| compound | symmetry | method | result | experimental value |
|---|---|---|---|---|
| LiGe | I41/amd | DFT-r2SCAN | D$_{calc}$ 4.21 g/cm^3; energy above the convex hull of competing phases 34 meV/atom; cohesive energy of the solid 3.00 eV per atom; total DOS at the Fermi energy 0.20 per eV per atom | LiGe (I41/a): density = 3.75 g/cm³ |
| Ba3PbS | Pnma | DFT-PBE | D$_{calc}$ 5.06 g/cm^3; energy above the convex hull of competing phases 21 meV/atom; cohesive energy of the solid 3.50 eV per atom | - |
| BiGaTeO$_6$ | P312 | DFT-r2SCAN | D$_{calc}$ 7.21 g/cm^3; energy above the convex hull of competing phases -19 meV/atom; cohesive energy of the solid 4.20 eV per atom | - |
| Ta$_2$Cr$_3$Fe | P6$_3$/mmc | DFT-r2SCAN | D$_{calc}$ 11.69 g/cm^3; energy above the convex hull of competing phases 72 meV/atom; cohesive energy of the solid 5.13 eV per atom; total DOS at the Fermi energy 0.79 per eV per atom | - |
| Ac$_2$AgSn | Fm-3m | DFT-r2SCAN | D$_{calc}$ 8.60 g/cm^3; cohesive energy of the solid 3.82 eV per atom | - |
| Ba$_2$AsCl | R-3m | DFT-r2SCAN | D$_{calc}$ 4.34 g/cm^3; energy above the convex hull of competing phases -33 meV/atom; cohesive energy of the solid 4.07 eV per atom | - |
| gamma-Si3N4 | Fd-3m | DFT-PBE | D$_{calc}$ 3.94 g/cm^3; energy above the convex hull of competing phases 143 meV/atom; cohesive energy of the solid 5.89 eV per atom | density = 4 g/cm³ (γ); Si3N4 (hexagonal): cohesive energy = 5.93 eV per atom (atomization energy from thermochemical data at 298 K) |
| Hf$_2$Ni | I4/mcm | DFT-r2SCAN | D$_{calc}$ 12.98 g/cm^3; cohesive energy of the solid 6.11 eV per atom; total DOS at the Fermi energy 0.646 per eV per atom | - |
| Li2Fe3O4(AsO4) | Imm2 | r²SCAN+U | D$_{calc}$ 4.52 g/cm^3; energy above the convex hull of competing phases 82 meV/atom | - |
| PtHgF6 | #148 | DFT-r2SCAN | D$_{calc}$ 8.43 g/cm^3; energy above the convex hull of competing phases 44 meV/atom; cohesive energy of the solid 2.97 eV per atom | density = 7.55 g/cm³ (LiSbF6 type, powder) |
| LiGdCuI$_5$ | I-4 | DFT-r2SCAN | D$_{calc}$ 4.93 g/cm^3; energy above the convex hull of competing phases 66 meV/atom; cohesive energy of the solid 3.12 eV per atom | - |
| Ac$_3$Pt$_4$Ge$_4$ | C2/m | DFT-r2SCAN | D$_{calc}$ 11.61 g/cm^3; energy above the convex hull of competing phases 28 meV/atom; cohesive energy of the solid 5.50 eV per atom; total DOS at the Fermi energy 0.56 per eV per atom | - |
| Mg$_6$Ni$_{16}$Si$_7$ | Fm-3m | DFT-r2SCAN | D$_{calc}$ 6.05 g/cm^3; energy above the convex hull of competing phases -59 meV/atom; cohesive energy of the solid 4.58 eV per atom; total DOS at the Fermi energy 0.58 per eV per atom | - |
| KCaSb | F-43m | DFT-r2SCAN | D$_{calc}$ 2.85 g/cm^3; energy above the convex hull of competing phases 147 meV/atom; cohesive energy of the solid 2.67 eV per atom | - |
| Sb | Cccm | r²SCAN+rVV10 | D$_{calc}$ 6.37 g/cm^3; cohesive energy of the solid 2.75 eV per atom; total DOS at the Fermi energy 0.111 per eV per atom | Sb (R-3m): density = 6.62 g/cm³ (as-cast), cohesive energy = 63.2 kcal/mol (enthalpy of atomization) |
| AgTe3 | Im-3m | DFT-r2SCAN | D$_{calc}$ 7.13 g/cm^3; energy above the convex hull of competing phases 24 meV/atom; cohesive energy of the solid 2.43 eV per atom; total DOS at the Fermi energy 0.63 per eV per atom | - |
| Cs$_3$Ag$_3$P$_2$ | R-3m | DFT-r2SCAN | D$_{calc}$ 5.11 g/cm^3; energy above the convex hull of competing phases -54 meV/atom; cohesive energy of the solid 2.59 eV per atom | - |
| K2ZnCl2F2 | I4/mmm | DFT-r2SCAN | D$_{calc}$ 3.05 g/cm^3; energy above the convex hull of competing phases 16 meV/atom | - |
| Hf$_2$RuAu$_2$ | I4/mmm | DFT-r2SCAN | D$_{calc}$ 15.82 g/cm^3; energy above the convex hull of competing phases 62 meV/atom; cohesive energy of the solid 5.81 eV per atom; total DOS at the Fermi energy 0.40 per eV per atom | - |
| Mg2RuZn | F-43m | DFT-r2SCAN | D$_{calc}$ 5.75 g/cm^3; cohesive energy of the solid 2.81 eV per atom; total DOS at the Fermi energy 0.39 per eV per atom | - |
| Hf$_3$P$_2$ | Pnma | DFT-r2SCAN | D$_{calc}$ 11.08 g/cm^3; energy above the convex hull of competing phases -25 meV/atom; cohesive energy of the solid 6.43 eV per atom; total DOS at the Fermi energy 0.42 per eV per atom | density = 11.1 g/cm³ (X-ray) |
| RbLuS$_2$ | P-3m1 | r²SCAN+rVV10 | D$_{calc}$ 5.19 g/cm^3; cohesive energy of the solid 4.98 eV per atom | - |
| UPS | I4/mmm | r²SCAN+rVV10 | D$_{calc}$ 8.47 g/cm^3; energy above the convex hull of competing phases 17 meV/atom; cohesive energy of the solid 5.66 eV per atom; total DOS at the Fermi energy 0.84 per eV per atom | - |
| Mg$_2$Ir | I4/mmm | DFT-PBE | D$_{calc}$ 7.87 g/cm^3; energy above the convex hull of competing phases 26 meV/atom; cohesive energy of the solid 3.75 eV per atom; total DOS at the Fermi energy 0.31 per eV per atom | - |